Pb2TiSnO6 (Pmm2) (-1.5% biaxial strain in the (001) plane) was studied in LDA, where its computed band-gap energy equals 2.1 eV.
Al₂LuYO₆ (P-3m1) (ε_[0001] = +2.4%, uniaxial) was studied in HSE06@PBE, where its computed band-gap energy equals 5.4 eV.
MgLi2 (Fd-3m) (+1% biaxial strain in the (001) plane) was studied in LDA, where its computed band-gap energy equals 0.0 eV.
TiWHf₂O₈ (Pm) ((001) biaxial strain, ε = -1.6%) was studied in r2SCAN, where its computed band-gap energy equals 0.0 eV.
rock salt lanthanum nitride was studied in vdW-DF-cx, where its computed band-gap energy equals 0.0 eV.
Within r2SCAN, ordered W₀.₅Mo₀.₅ (Amm2) (ε_[010] = +1.5%, uniaxial) is found to have a computed band-gap energy of 0.0 eV.
Within PBEsol, barium iron niobate (P4/mmm) (ε_[100] = +1%, uniaxial) (remark: not the ground state) is found to have a computed band-gap energy of 0.0 eV.
YNaAsBr (R3m) (P = 8 GPa) was studied in PBE, where its computed band-gap energy equals 1.7 eV.